At the r²SCAN level, the (110) surface of C49 TiSi2 (space group Cmcm) (6.8 Å film) (remark: doubtful) shows an electronic density of states near the Fermi level (within about 0.2 eV) of 0.520 states/eV per atom.

At the DSH level, Li2BeSiTe4 (space group I-4) shows a calculated largest gap near EF of 2.444 eV and a calculated energy of the lowest unoccupied state relative to the highest occupied state of 2.444 eV.

According to r2SCAN+SOC, TaV5C4 (space group C2/m) (remark: doubtful: it includes the strain energy of another functional's geometry) has a heat of formation of -0.57 eV atom⁻¹.

At the GGA-PBEsol level, Au5Sn (space group C2/m) shows an optical reflectance for 589 nm light of 74.08 % and a 193 nm extinction coefficient of 1.819.

According to HSE, a tin-on-silicon substitution in Au4Si (space group C222_1) (1 out of 6) has a substitution energy of 0.37 eV.

At the HSE level, a copper-on-magnesium substitution (site 2 of 3) in Mg5Zn3O8 (space group R-3m) (with 6.67% copper) shows a cell spin magnetic moment of 1 Bohr magnetons and a highest spin magnetic moment among all atomic sites of 0.769 Bohr magnetons.

According to GGA-PBEsol, a neutral lead-on-sulfur antisite in Ta3PbS6 (space group P6_3/mcm) (40 atoms per supercell) has an electronic density of states near the Fermi level (within about 0.4 eV) of 0.325 states/eV per atom.

At the HSE level, the (010) surface of Cd2SnO4 (space group Pbam) (9.9 Å film) shows an EA of 4.52 eV.

According to HSE, a neutral gallium-on-aluminum antisite (site 4 of 4) in Ga4Al4N7P (space group Cm) (32-site supercell, all Δμ = 0 relative to the elemental phases) (remark: doubtful: it includes the strain energy of another functional's geometry) has an E_form of 1.82 eV.

According to GGA-PBEsol, the (010) surface of PbCd3S4 (space group Cm) (10.5 Å film) has a surface formation energy of 0.35 J/m².

At the HSE level, LaH2F (space group P6_3mc) shows a ΔH_mix relative to LaF3 (P63/mmc) and LaH3 (P63/mmc) of 42.24 meV/atom.

At the BLYP level, a germanium-on-cobalt substitution in Co2AlSi2 (space group P-3m1) (1 out of 12) shows an electronic density of states near the Fermi level (within about 0.4 eV) of 0.250 states/eV per atom.